PBE0-D3(BJ)/SMD//B3LYP-D4 with no outer waters run on the aqueous equilibrium [Cd(H2O)7]²⁺ + Cl⁻ ⇌ [CdCl(H2O)5]⁺ + 2 H2O (remark: the same calculation in ωB97M-V/SMD missed its lab check; the method's mean absolute error on like measurements is 8.8 log units) finished: decadic logarithm of the complexation constant at 25 °C = 12.4
r²SCAN run on amorphous InGaZnO4 (cooled at 270 K/ps), 96 O atoms, defect-free, quenched sample 7 (remark: such values missed their lab check; a learned potential made the glass) finished: absolute oxygen-17 quadrupolar coupling C_Q averaged over all oxygen atoms = 3.76 MHz, ⟨abs(C_Q)⟩ of ¹⁷O over the 46 sites with 3 metal–O bonds each = 4.94 MHz, ⟨abs(C_Q)⟩ of ¹⁷O over the 48 sites with 4 metal–O bonds each = 2.70 MHz
r²SCAN with HSE06 band edges run on HfZrO4 (P-1), Ga on Zr's site, an ordered alloy (remark: a charge may not be stable; the carriers may be the host's own; the host's gap may be too narrow; this method missed its lab check) finished: E(-2/-3) - E_VBM = 5.30 eV, E_CBM - E(-2/-3) = 0.08 eV
B3LYP-D4/C-PCM run on the first transition state in the aqueous oxidation of the Ge-H bond of GeH(GeH3)F-H (a cluster model of germanium) by H2O2, 3 further explicit waters, etchant at 1 mol/L, multistep oxidation; at this point: Ge-O forms and 2 H transfers finished: Ge(central)–H(leaving) bond length = 1.538 Å, absolute value of the imaginary frequency = 443 1/cm, forming Ge–O bond distance = 2.048 Å, angle between the forming bond and the leaving-group bond = 95 degrees
r²SCAN + T-matrix and Boltzmann transport run on monoclinic gallium sesquioxide, H on the O site, 1×10²⁰ cm⁻³ defects of charge +1 on threefold O sites shared by two Ga-centered tetrahedra, ignoring phonon scattering by free carriers, mean over all directions (remark: this method missed its lab check on dopants that give free carriers; the defect's scattering is probably a little low; probably a little high, from the phonon mesh) finished: relative decrease in lattice thermal conductivity κL at 300 K = 9.5 %, extra thermal resistivity at T = 300 K = 5.6 m K/kW
HISS run on monoclinic HfO2 (P21/c), Os on Hf's site, net spin 1 μB at charge -1 and 0 μB at charge -2 (remark: this method missed its lab check) finished: E(-1/-2) - E_VBM = 5.40 eV, E_CBM - E(-1/-2) = 1.18 eV
a collision-limit estimate on ωB97M(2)//PBE0-D3(BJ) run on gas-phase reaction Hf(vinyl)Cl3 → HfCl3 + vinyl (remark: not checked against measurements) finished: maximum possible log10 k∞ at 200 °C, k∞ in s⁻¹ = -21.3, maximum possible log10 k∞ at 300 °C, k∞ in s⁻¹ = -14.4, maximum possible log10 k∞ at 400 °C, k∞ in s⁻¹ = -9.5
transition-state theory on r²SCAN+rVV10 run on clean Pt(111), reaction Ru(tmm)(CO)3 → Ru(tmm)(CO)2* + CO* (Ru(tmm)(CO)3 = tricarbonyl(trimethylenemethane)ruthenium) at a full inhibitor layer of ethanol (bound by EtOH → C2H5O* + ½ H2; 4.2 per nm²), less one molecule per cell,, 1.67 nm² surface unit cell, gas-phase pressure of 10 Pa (remark: not checked against measurements; from a constrained structure, not a true saddle; the product can fall back, so it assumes a further step that takes 1 s; the top may be a constrained point on the way into the layer; with estimated vibrations) finished: log10 of the net rate per site in s⁻¹ at 150 °C, ignoring competing reactions = -6.1, log10 of the net rate per site in s⁻¹ at 250 °C, ignoring competing reactions = -7.5, log10 of the net rate per site in s⁻¹ at 350 °C, ignoring competing reactions = -8.5
rev-vdW-DF2//r²SCAN+rVV10 run on O₂ adsorbed on OH/H₂O-terminated GaN(0001), 3 OH and 1 H₂O per 4 top Ga atoms, molecular adsorption, coverage 0.95 nm⁻² (remark: not checked against measurements; the slab has an unscreened polarization field; the surface is metastable, as it has a lower form) finished: adsorption energy, defined as E(adsorbate/surface) − E(surface) − E(free adsorbate) = -0.09 eV
HSE06 on r²SCAN+rVV10 geometries run on layered hexagonal (held flat) GaN with Zn on 6.25% of the cation sites and compensating vacancies on 2.08% of the N sites, stress-free, one quasi-random Ga45Zn3N47 cell (remark: this method missed its lab check) finished: calculated band gap (counting any defect levels) = 1.62 eV
transition-state theory on optB88-vdW//r²SCAN+rVV10 run on amorphous SiO2 with 4.1 OH per nm², dichlorobis(cyclopentadienyl)hafnium adsorbed on a full inhibitor layer of acetic acid (bound by AcOH + OH* → C2H3O2* + H2O; 3.4 per nm²), less one molecule per cell,, 1.45 nm² cell, gas at 10 Pa (remark: not checked against measurements; one patch of a glass that a learned potential made; the slab has a lower form; with estimated vibrations) finished: log₁₀ of the equilibrium fractional surface coverage of the undissociated molecule at 250 °C, reactions excluded = -3.0
r²SCAN+rVV10 run on Sc in place of Al paired with Sc in place of Al at the 180° domain wall on (21-30) in wurtzite AlN, an IDB* with a kink every 2½ cells, whose step moves those kinks, charge 0, defect at (0.333, 0.667, 0) and (-0.333, 0.333, -0.5) of the non-polar parent's cell, one defect per 82 Å² of wall (remark: not checked against measurements) finished: overall barrier to wall passage through the defect, lower-barrier direction = 1.223 eV, Ea for domain-wall motion past the defect (overall, hard direction) = 1.223 eV, activation energy for motion of an equal area of pristine domain wall = 1.025 eV
HSE run on 4H-carborundum, Cd on the Si site, at the h site of Si, total magnetic moment 2 μ_B for q = 0 and 1 μ_B for q = -1 (remark: such values missed their lab check) finished: free-to-bound emission linewidth at 0 K (hole capture in charge state -1) = 0.33 eV
r²SCAN+rVV10 run on W_6 on β-Si₃N₄(101̄0) (4.5 NH₂ nm⁻² and 4.5 NH nm⁻²), energetically preferred 3D or upright adsorption geometry finished: shortest W-W distance in the cluster = 2.34 Å, shortest interatomic distance to N in the surface = 2.26 Å, Σq_Bader over the cluster atoms = 0.20 e, sum of the Hirshfeld spin moments of the cluster atoms = 0.0 μ_B, energy to detach the cluster from the support with its shape held frozen (positive if bound) = 5.55 eV
HSE06 on r²SCAN geometries run on amorphous phase of In-Ga-Zn-O with 5:1:3 cation stoichiometry, O atom (bonded to 3 In; 3.50 Å from the defect) at an O vacancy (charge +2; the missing O was bonded to 4 In; nearest metals In at 2.1 Å, In at 2.4 Å, In at 2.5 Å, In at 2.6 Å and Zn at 3.7 Å) (remark: such values missed their lab check; a learned potential made the glass) finished: C_Q (e²qQ/h) of ¹⁷O = 6.29 MHz
r²SCAN run on amorphous In-Ga-Zn oxide (In:Ga:Zn = 1:1:4), O atom (bonded to 1 In and 3 Zn; 3.59 Å from the defect) at an O vacancy holding two H (charge +2; as one H on metal and a hydroxyl; the missing O was bonded to 1 In and 3 Zn; nearest metals Zn at 1.9 Å, Zn at 2.0 Å, Zn at 2.4 Å, In at 2.6 Å and Ga at 3.1 Å) (remark: such values missed their lab check; a learned potential made the glass) finished: C_Q (e²qQ/h) of ¹⁷O = -1.98 MHz, EFG tensor asymmetry = 0.83
r²SCAN run on amorphous gallium zinc oxide with an atomic Ga:Zn ratio of 5:1, O atom (bonded to 2 Ga and 1 Zn; 2.85 Å from the defect) at interstitial H (charge -1; as a hydroxyl; nearest metals Ga at 2.6 Å, Zn at 2.7 Å, Ga at 3.1 Å, Ga at 3.2 Å and Ga at 3.3 Å) (remark: not checked against measurements; a learned potential made the glass; metals trap two of the electrons, and in HSE06 such forms are almost never as stable as charge +1; includes a lasting rearrangement of the glass; without the cell's charged background, about 0.2 eV higher per unit of positive charge; with the core hole its sign may differ) finished: initial-state ΔBE(O 1s) vs. the O mean in the defect-free film = -0.20 eV, defect-induced initial-state shift in the O 1s binding energy of the same atom = 0.22 eV
r²SCAN+rVV10 run on Cr(CO)₆ on θ = 0.25 ML O (hcp hollows, 2×2) on Ru(0001), molecular adsorption, coverage 0.99 nm⁻² (remark: at best metastable, as a reacted form is lower in r2SCAN+rVV10) finished: distortion energy of the surface on adsorption = 0.91 eV, E(adsorbate in adsorbed geometry) − E(relaxed free adsorbate) = 3.09 eV, interaction energy between the deformed adsorbate and the deformed surface = -7.10 eV, dispersion component of the adsorption energy from the nonlocal correlation functional = -1.11 eV
r²SCAN run on vacant O site near the boundary between non-crystalline HfO₂ and non-crystalline InGaZnO₄, 2.6 Å into the amorphous InGaZnO4 from interface 2, total charge 0, reaction: the O vacancy + H2 → 2 H on its cations (remark: one path at one site in one model; only H's modes are counted; not checked against measurements) finished: zero-point energy of the transition state minus that of the reactant state, with hydrogen = -0.118 eV, ZPE correction to the forward barrier (D) = -0.083 eV, zero-point vibrational energy correction to the reverse activation barrier, ordinary hydrogen (¹H) = -0.039 eV, ZPVE correction to the reverse reaction barrier with D = -0.028 eV, zero-point vibrational energy (ZPVE) correction to the energy of reaction, with H = -0.079 eV, zero-point energy correction to the reaction energy, with deuterium = -0.056 eV
r²SCAN+rVV10 run on clean (100)-oriented TiN surface, reaction Ru(dmbd)(CO)3 → Ru(dmbd)(CO)2* + CO* (Ru(dmbd)(CO)3 = tricarbonyl(2,3-dimethylbutadiene)ruthenium), A = 1.16 nm² per cell finished: Bader atomic charge of the Ti atom taking part in the reaction, at the transition state = 1.85 e, Bader atomic charge of the N atom taking part in the reaction, at the transition state = -1.71 e, Bader atomic charge of the Ru atom taking part in the reaction, at the transition state = 0.73 e, Bader atomic charge of the C atom taking part in the reaction, at the transition state = 0.62 e
rev-vdW-DF2//r²SCAN+rVV10 run on bare W(110), reaction APTES → C9H22NO3Si* + H* (by C-H scission; APTES = (3-aminopropyl)triethoxysilane), 1.13 nm² cell (remark: r2SCAN+rVV10 missed its lab check on barriers) finished: barrier height measured from the adsorbed state = 0.37 eV, ΔE‡ relative to the separated reactants = -2.09 eV
ωB97M-V//ωB97X-D3(BJ) run on gas-phase electron-impact dissociative ionization e + WSF₂ → WF₂⁺ + S + 2e (remark: not checked against measurements) finished: Eth (thermochemical, 0 K) = 13.85 eV
r²SCAN+rVV10//rev-vdW-DF2 run on SiH₃(ads) → SiH₂(ads) + H(ads) on Si-terminated TaSi₂(101̄2) (remark: the same calculation in rev-vdW-DF2 missed its lab check) finished: activation barrier relative to the adsorbed reactant = 0.19 eV
r²SCAN ΔSCF on r²SCAN+rVV10 geometries run on half-monolayer (2×1) phase of O in triply coordinated sites on Mo(110), N atom (in C2H6N; bonded to 2 C, and to 2 Mo of the surface) of the adsorbed product of the step Ti(NMe2)4 → Ti(NMe2)3* + NMe2*, θ = 0.89 nm⁻² (remark: its lab check passed, but had no case like this; the product may have lower forms) finished: N 1s binding energy (referenced to the Fermi level, calibrated to one measured line) = 398.22 eV
r²SCAN + Boltzmann transport with a constant mean free path run on ZrPdSb (Pnma, no. 62), r2SCAN-relaxed structure, b < a < c (remark: not checked against measurements) finished: transverse orbital magnetoresistance ratio averaged over three axes for field times mean free path of 100 T nm = 3.4 %, transverse orbital magnetoresistance ratio averaged over three axes for field times mean free path of 1000 T nm = 67 %, relative resistivity change from orbital motion in a longitudinal magnetic field, averaged over three axes at Bℓ = 100 T nm = 1.7 %, relative resistivity change from orbital motion in a longitudinal magnetic field, averaged over three axes at Bℓ = 1000 T nm = 32 %
ωB97X-D3(BJ) run on gaseous TiCl3(OiPr)⁻, doublet, anion of: trichloro(isopropoxo)titanium finished: largest ∠Cl–Ti–O = 118 degrees
ωB97M-V//ωB97X-D3(BJ) run on gas-phase dissociative electron attachment e⁻ + SeCl(NMe2) → Se(NMe2) + Cl⁻ (remark: not checked against measurements) finished: Eth (thermochemical, 0 K) = -1.03 eV
PBEsol with a finer k-mesh on r²SCAN+rVV10 geometries run on ferroelectric Pca2_1 Hf₀.₅Zr₀.₅O₂(111) film sandwiched between Ru(0001) electrodes under short-circuit conditions, 6 cation planes thick, ordered alloy, hcp Ru strained to fit the film, abrupt single-domain model, polarization counted from cubic fluorite, with 1/2 O added and 1/2 H added for each outermost cation at its top interface, at the top electrode (remark: the same calculation in r2SCAN+rVV10 missed its lab check; includes any change in the interface's bonding) finished: n-type SBH difference between polarization states (away from minus toward the electrode) = -0.26 eV
optB88-vdW//rev-vdW-DF2 run on surface reaction Ta(NH₃)Br₃* → TaBr₃* + NH₃* on the N termination of ε-phase TaN(101̄1) (remark: the same calculation in rev-vdW-DF2 missed its lab check) finished: activation barrier relative to the adsorbed reactant = 0.88 eV
ωB97X-D3(BJ) run on gaseous Si2Br6⁻, doublet, anion of: hexabromodisilane finished: highest Hirshfeld spin population among the silicon atoms = 0.30
rev-vdW-DF2 run on Ir(211): cyclo[C(CH₂CH₃)CH₂CH₂CH₂CH₂]* → cyclo[C(CH₂CH₃)CH₂CH₂CH₂CH]* + H* finished: length of the breaking C-H bond in the transition state = 1.35 Å, ν_imag of the transition state (magnitude, slab frozen) = 285 1/cm, net Bader charge of the adsorbate at the transition state = 0.10 e, ZPE correction to the forward barrier = -0.10 eV
r²SCAN-D4//ωB97X-D3(BJ) run on gaseous MoH(CO)4, name: tetracarbonylhydridomolybdenum (remark: not checked against measurements) finished: vertical ionization energy = 8.19 eV, adiabatic ionization potential = 7.48 eV, vertical EA = 2.18 eV, adiabatic electron affinity EA_ad = 3.06 eV, VDE of the anion = 3.32 eV